DFT results

tetragonal BaZnSiGe2 (space group I4mm) by PBEsol → bulk modulus B 64 GPa
rhombohedral mercury(II) hexafluorosilicate (space group R-3) by r2SCAN (remark: doubtful; without LO-TO splitting) → highest phonon wavenumber at q = 0 (without LO–TO splitting) 697 cm^-1
tetragonal Hf2GeN4 (space group I-42d) by r²SCAN+D3(BJ) → harmonic average of the effective mass of holes over crystal directions 0.865 m0, highest zone-center phonon frequency of the computed cell 802.0 cm^-1
Ti2CoIn (space group F-43m) by PBEsol → ΔE_f -0.10 eV atom⁻¹
rhombohedral SrSc2HfO6 (space group R3) by r2SCAN (remark: doubtful) → harmonic average of the effective mass of holes over crystal directions 2.430 m0
orthorhombic Y2AlSi2 (space group Immm), ε_biax = +1% in the (001) plane by PET-OMAD-S (machine-learned potential) → wavenumber of the lowest-lying optical phonon at the Brillouin zone centre (negative if imaginary) 136.9 cm^-1
tetragonal ZnCdS2 (space group P-4m2) by RPA@r²SCAN → excess enthalpy over a mechanical mixture of F-43m ZnS and F-43m CdS 16.32 meV atom⁻¹
monoclinic CdI2Cl (space group C2) by HSE06 → bulk modulus B 3 GPa
orthorhombic La2RhGe (space group Amm2) by HSE06 → ΔE_f -0.91 eV atom⁻¹
rhombohedral Sc2In2S (space group R-3m), [11-20] axis strained uniaxially by -1% by r2SCAN → wavenumber of the lowest-lying optical phonon at the Brillouin zone centre (negative if imaginary) 51.10 cm^-1
Rb4ClBr3 (space group Pm-3m), -2.4% uniaxial strain along [110] by PBEsol+D3(BJ) (remark: without LO-TO splitting) → highest phonon wavenumber at q = 0 (without LO–TO splitting) 118 cm^-1
tetragonal W2Ru6Al3Ga (space group I4mm) by PBEsol → average DOS within approximately ±0.4 eV of the Fermi level 0.547 states/eV per atom
hexagonal Ti4GaGe (space group P-6m2), using the Ti4GaSn cell parameters by r2SCAN → wavenumber of the lowest-lying optical phonon at the Brillouin zone centre (negative if imaginary) 117.6 cm^-1
monoclinic Hf3PtSe6Te2 (space group P2/m) by rVV10 → ΔE_f -0.94 eV atom⁻¹
trigonal TaWV2S8 (space group P3m1) by PBEsol+SOC → total magnetic moment per atom 0.14 Bohr magnetons per atom
tetragonal CaPdAu6 (space group I4/mmm) by PET-MAD-S 1.6 (machine-learned potential) → mean atomic volume 18.2 Å³ per atom
tetragonal Zn2GaPN4 (space group I-4) by PBEsol → low-frequency dielectric constant 10.4
hexagonal TaTi2C (space group P63/mmc), using the TaMo2C cell parameters by WC → average DOS within approximately ±0.2 eV of the Fermi level 0.886 states/eV per atom
cubic TaNiSi (space group F-43m), at 5 gigapascals by MACE-MPA-0 (machine-learned potential) → mean atomic volume 14.6 Å³ per atom
CaMgRh2Ge2 (space group P-3m1) by r2SCAN → ΔE_f -0.72 eV atom⁻¹
orthorhombic InAl4SbAs4 (space group Imm2) by HSE06 → calculated minimum direct band gap 1.625 eV
tetragonal TiVC (space group I-42d) by r2SCAN → ΔE_f -0.67 eV atom⁻¹
tetragonal Ti4NbV3Si4 (space group I-42m) by PBEsol → calculated energy band gap 0.00 eV
monoclinic Sn2GeSe2S (space group Cm) by HSE03 → mean atomic volume 25.9 Å³ per atom
rhombohedral Pb3Ge2S2Se3 (space group R3m) by HSE06 → calculated minimum direct band gap 0.830 eV, harmonic average of the effective mass of holes over crystal directions 0.173 m0
tetragonal Y2Zr2Ag (space group I4/mmm) by SevenNet-0 (machine-learned potential) (remark: doubtful: it relaxed to a cell whose proportions differ from the given one's by over 8%) → bulk modulus B 54 GPa
Ta2W4Ti (space group R-3m) by HSE06 → calculated energy band gap 0.00 eV
rhombohedral BeZnSe2 (space group R3m), [0001] axis strained uniaxially by +2% by LC-ωPBE → calculated energy band gap 7.95 eV
Mg2Pd2Al (space group Immm), +1.5% uniaxial strain along [001] by HSEsol (remark: without LO-TO splitting) → highest phonon wavenumber at q = 0 (without LO–TO splitting) 386 cm^-1
tetragonal LiSrN (space group P42/mmc) by PBEsol → ΔE_f -0.59 eV atom⁻¹
Sn2P2Te5 (space group P-3m1) by rVV10 → wavenumber of the lowest-lying optical phonon at the Brillouin zone centre (negative if imaginary) -95.68 cm^-1
WAl (space group Fd-3m) by HSE12 → mean atomic volume 14.9 Å³ per atom